We ran transition-state theory on RPBE with r2SCAN+rVV10's prefactor on a single Rh adatom at a close-packed step of Cu(100) (remark: the same calculation in r2SCAN+rVV10 missed its lab check on barriers; the adatom is metastable, as it's lower once it enters or rearranges the surface) and found that its hop-over (roll-over) step-descent rate per path at 25 °C is 3.3e-11 s⁻¹, its hop-over (roll-over) step-descent rate per path at 100 °C is 1.5e-06 s⁻¹, its hop-over (roll-over) step-descent rate per path at 250 °C is 0.30 s⁻¹ and its hop-over (roll-over) step-descent rate per path at 400 °C is 270 s⁻¹.